Calculated properties

MACE-MPA-0 (machine-learned potential) predicts that SrNi4Ga2 [I4/mcm, No. 140] has a formation enthalpy of -0.3 eV/atom.

r2SCAN+SOC predicts that the VMoAs4(010) surface [Cm, No. 8] (4.9 Å thick) has a calculated VBM–CBM gap of 0.0 eV.

r²SCAN predicts that Zr3TiCu2Au6 [I4mm] has a formation enthalpy of -0.5 eV/atom.

HSE predicts that the neutral Ge self-interstitial (Ge_i) in GeAl2O4 [Ama2, No. 40] (relative to the pure elements, supercell of 42 atoms) has a formation energy of 4.3 eV.

HSE predicts that Ga replacing Ge (Ga_Ge) (next to 4 Si) in Sn3Ge2Si7 [Cm, No. 8] (1 of 6 replaced) has a DOS within ~0.4 eV of E_F of 0.056 states/eV per atom.

HSE predicts that Sn replacing Si (Sn_Si) in a sheet of SiTe2 (1 of 8 replaced) (remark: doubtful) has an electron affinity (EA) of 3.7 eV.

r²SCAN predicts that Pb4Sn2STe5 [P3m1] has a calculated largest energy gap near the Fermi level of 0.804 eV and a calculated highest occupied to lowest unoccupied eigenvalue gap of 0.804 eV.

vdW-DF3-opt1 gives Nb2WSi2 [P4/mbm, No. 127] a DOS within ~0.4 eV of E_F of 0.593 states/eV per atom.